First-principles data

Within r2SCAN+D3(BJ)-ATM, O₃SnTa in C2 is found to have a calculated gap between filled and empty levels of 0.000 eV.
Within HSE06, a (101) slab of BPt₂Rh₄Sc₂ in I4/mmm (t_film = 18.4 Å) is found to have a work function of 4.70 eV.
Within r²SCAN, ZrCu2Ga in Fm-3m is found to have a calculated band gap of 0.00 eV.
The (010) surface of HgTl2SnI4 in C2/m (9.3 Å film) was studied in GGA-PBEsol, where its electron affinity equals 3.64 eV.
Within r2SCAN+D3(BJ), F₂HfO₆P₂ in P3̄m1 (remark: doubtful) is found to have a hole mass (harmonic mean over directions) of 2.144 m_e.
A (010) slab of Ni₃Pt in C2/m (t_film = 5.2 Å) was studied in r²SCAN (remark: doubtful: it includes the strain energy of another functional's geometry), where its surface energy equals 2.33 J/m².
The point defect Ga_Al in AlPd₂ScSr in I4̄m2 (substituted fraction x = 1/5) was studied in r²SCAN, where its lattice constant a equals 4.283 Å, its lattice constant c equals 11.83 Å, its mean distance from the doped site to its 4 nearest neighbours equals 2.704 Å and its change in volume per atom equals -0.247 %.
Within GGA-PBEsol, MoRu₂Si in P4/mmm is found to have a lowest optical phonon at the zone centre (negative if imaginary) of 141.4 cm⁻¹.